Simulation summary

## orthorhombic Mo3S8V (Pmm2, orthorhombic)
rVV10 results
lowest optical phonon at the zone centre (negative if imaginary): 28.64 cm⁻¹

## orthorhombic S3V (Cmcm, orthorhombic), P = 1 GPa
r2SCAN+D3(BJ) results
volume: 16.1 Å³ per atom

## orthorhombic C5H5Br2N (Pca2_1, orthorhombic), P = 6 GPa
GW (G0W0@r2SCAN) results
calculated smallest direct gap: 4.202 eV

## orthorhombic BaMg2N4SrZn2 (Amm2, orthorhombic)
PBEsol results
remark: without LO-TO splitting
highest zone-center phonon: 727 cm⁻¹